We ran r2SCAN on tetragonal Ca2Pt4SnGe3 [P-4m2] and found that its partial DOS of Ca 3d states at EF per eV and Ca atom is 0.31, its partial DOS of Pt 5d states at EF per eV and Pt atom is 0.34, its partial DOS of Sn 5s states at EF per eV and Sn atom is 0.075, its partial DOS of Sn 5p states at EF per eV and Sn atom is 0.32, its partial DOS of Ge 4s states at EF per eV and Ge atom is 0.050 and its partial DOS of Ge 4p states at EF per eV and Ge atom is 0.42.